compound; space group; system; measured; theory; remark; result
Ga3InN4; P3m1; -; -; GGA-PBEsol; -; "ρ 6.386 g/cc; mean nearest-neighbor separation 1.962 Å; unit-cell edge length a 3.264 Å; unit-cell parameter c 10.71 Å; average In-site bond length (4 nearest neighbors) 2.102 Å"
Li2SrSiO4 (lithium strontium orthosilicate); P3_121; at 15 GPa; Li2SrSiO4 (P3121) at ambient pressure: a = 5.023, c = 12.457 Å; GGA-PBEsol; -; "unit-cell edge length a 4.801 Å; unit-cell parameter c 12.00 Å; ρ 4.025 g/cc; mean nearest-neighbor separation 1.780 Å; smallest first-neighbour distance of lithium 1.827 Å; longest center-to-vertex distance in the Li coordination polyhedron 1.918 Å"
GaAlAsSb; P3m1; -; -; GGA-PBEsol; -; formation energy per atom -0.22 eV/atom
CaMnN2; P6_3/mmc; spins alternating (0001) planes; -; GGA-PBEsol; doubtful: it includes the strain energy of another functional's geometry; ΔE vs. FM start -11.19 meV per Mn atom
CuAu-I-type AsGa2Sb; -; -; GaAs0.5Sb0.5 (alloy, F-43m): band gap = 0.81 eV; HSE; -; computed smallest direct gap 0.469 eV
Al2BiLaO6; I-42m; -; -; MACE-MPA-0 (machine-learned potential); -; mean atomic volume 11.2 Å^3/atom
HfZrSi2O8; I-4m2; -; -; DFT-LDA; doubtful; electron effective mass m* 1.94 mₑ
AsCuH2O4; Pna2_1; -1% uniaxial strain along [010]; -; GGA-PBE; -; "ΔE vs. the undeformed cell 0.087 meV/atom; uniaxial stress σ (positive in tension) -0.224 GPa"